Ru2AuAl3 (space group P4/mmm), (110) surface, 10.9 Å film
functional: PBEsol
electronic density of states near the Fermi level (within about 0.2 eV): 0.358 states/eV per atom

V3Ru (space group Fm-3m), (110) surface, 10.4 Å film
functional: LDA
electronic density of states near the Fermi level (within about 0.2 eV): 1.030 states/eV per atom

Ti8Ir2Ga (space group C2/m), (110) surface, 8.2 Å film
functional: PBEsol
electronic density of states near the Fermi level (within about 0.2 eV): 1.165 states/eV per atom

IrPtSi2Y (space group P4/nmm)
functional: OFR2
electronic density of states near the Fermi level (within about 0.2 eV): 0.309 states/eV per atom

Fe2Pt, (001) surface slab, about 11 Å thick, with Cu for the outermost Fe
functional: r2SCAN
remark: doubtful
electronic density of states near the Fermi level (within about 0.2 eV): 0.486 states/eV per atom
spin polarization near E_F: -38.09 %

Ag4Cu, (001) surface slab, about 11 Å thick ({103} on the underlying tetragonal axes), with Zn for the outermost Ag
functional: HSE06
electronic density of states near the Fermi level (within about 0.2 eV): 0.196 states/eV per atom

YMn2Ga4 (space group I4/mmm), (101) surface, 8.0 Å film
functional: r2SCAN
electronic density of states near the Fermi level (within about 0.2 eV): 0.524 states/eV per atom
spin polarization near E_F: -29.91 %
maximum spin magnetic moment on a single atom: 4.179 μ_B

Al4CoNi2Pt (space group P4mm)
functional: LDA
electronic density of states near the Fermi level (within about 0.2 eV): 0.455 states/eV per atom
spin polarization near E_F: 6.79 %
maximum spin magnetic moment on a single atom: 0.318 μ_B

MoPd3 (11-20) surface (space group R-3m), 11.0 Å film
functional: mTASK
electronic density of states near the Fermi level (within about 0.2 eV): 0.851 states/eV per atom

C2Ge2Si3Sn (1 1 0) surface (space group Fmm2), 7.4 Å film
functional: LDA
electronic density of states near the Fermi level (within about 0.2 eV): 0.211 states/eV per atom

AuCa2Pt (1 0 0) surface (space group P21/m), 10.8 Å film
functional: PBEsol
remark: doubtful
electronic density of states near the Fermi level (within about 0.2 eV): 0.361 states/eV per atom

Au2SrZn2 (1 0 0) surface (space group I4/mmm), 8.4 Å film
functional: r2SCAN
remark: doubtful
electronic density of states near the Fermi level (within about 0.2 eV): 0.401 states/eV per atom